Calculated properties

Formula & Symmetry & System & Method & Work function Φ [eV] \\
\hline
PdNiSi$_2$(100) & Pmn2$_1$, No. 31 & 5.1 Å film & PBE & 4.40 \\